SrCaCu2As2 in P-3m1, +1.5% uniaxial strain along [0001], other dimensions held by r²SCAN => average nearest-neighbor distance ⟨dNN⟩ 2.685 Å, minimum first-shell distance around Ca 3.129 Å, longest Ca–neighbour distance in the first coordination sphere 3.149 Å
Mn5C3 in I4/mcm, on the lattice of Mn5B3 by r²SCAN => average nearest-neighbor distance ⟨dNN⟩ 2.089 Å, first-shell ⟨d⟩ at the C site 2.278 Å
SnPt₂O₆ in C2/m, No. 12, +1.5% shear strain between [001] and [010] by HSE06+D3 => average nearest-neighbor distance ⟨dNN⟩ 2.017 Å, minimum first-shell distance around O 2.009 Å, longest O–neighbour distance in the first coordination sphere 2.098 Å
NaLiBeGeSe₄ in I4̄, No. 82, +1% uniaxial strain along [001], other dimensions held by HSE06 => average nearest-neighbor distance ⟨dNN⟩ 2.390 Å, minimum first-shell distance around Se 2.253 Å, longest Se–neighbour distance in the first coordination sphere 2.836 Å
GeSSe in P6₃mc, No. 186, on the lattice of SnSSe by r²SCAN+rVV10 => average nearest-neighbor distance ⟨dNN⟩ 2.556 Å, average Ge-site bond length (6 nearest neighbors) 2.567 Å
WPd₃ in Pm3̄n, No. 223, on the lattice of WNi3 by r²SCAN => average nearest-neighbor distance ⟨dNN⟩ 2.342 Å, average Pd-site bond length (14 nearest neighbors) 2.644 Å
ZrTeFI in R3m, No. 160, on the lattice of ZrTeHI by r²SCAN+D3(BJ) => average nearest-neighbor distance ⟨dNN⟩ 2.575 Å, average F-site bond length (3 nearest neighbors) 2.178 Å
Mn₃Sn₂ in Pnma, No. 62, +5.4% shear strain between [100] and [010] by PBEsol => average nearest-neighbor distance ⟨dNN⟩ 2.553 Å, minimum first-shell distance around Sn 2.578 Å, longest Sn–neighbour distance in the first coordination sphere 3.164 Å
Co2NiCu in P21/m, +3% uniaxial strain along [100], other dimensions held by PBEsol => average nearest-neighbor distance ⟨dNN⟩ 2.439 Å, minimum first-shell distance around Co 2.421 Å, longest Co–neighbour distance in the first coordination sphere 2.578 Å
PdRu₅Ge₃ in Amm2, No. 38, on the lattice of PdPt5Ge3 by PBEsol => average nearest-neighbor distance ⟨dNN⟩ 2.512 Å, first-shell ⟨d⟩ at the Ru site 2.692 Å
SnSi3Sb4S4 in P1, on the lattice of SnSi3As4S4 by rev-vdW-DF2 => average nearest-neighbor distance ⟨dNN⟩ 2.349 Å, average Sb-site bond length (3 nearest neighbors) 2.751 Å
Ru₃Ni₇ in C2/m, No. 12, on the lattice of Fe3Ni7 by r²SCAN (remark: doubtful: a control may not isolate what it is meant to, or may not be quite as described) => average nearest-neighbor distance ⟨dNN⟩ 2.458 Å, average Ru-site bond length (12 nearest neighbors) 2.493 Å
Th4N2Bi2SO in C222, +1.5% biaxial strain in the (100) plane, other dimensions held by HSE06 => average nearest-neighbor distance ⟨dNN⟩ 2.634 Å, minimum first-shell distance around N 2.471 Å, longest N–neighbour distance in the first coordination sphere 2.479 Å
GdNi₂P₂ in I4/mmm, No. 139, +1.6% uniaxial strain along [100], other dimensions held by PBEsol => average nearest-neighbor distance ⟨dNN⟩ 2.399 Å, minimum first-shell distance around Ni 2.253 Å, longest Ni–neighbour distance in the first coordination sphere 2.275 Å
Cd₂SnGeP₂Sb₂ in C2, No. 5, on the lattice of Cd2SnGeP2As2 by r²SCAN => average nearest-neighbor distance ⟨dNN⟩ 2.436 Å, average Sb-site bond length (4 nearest neighbors) 2.659 Å
C₆H₈Al₂O₄ in P1̄, No. 2, +2% uniaxial strain along [001], other dimensions held by rVV10 => average nearest-neighbor distance ⟨dNN⟩ 1.156 Å, minimum first-shell distance around H 0.979 Å, longest H–neighbour distance in the first coordination sphere 1.097 Å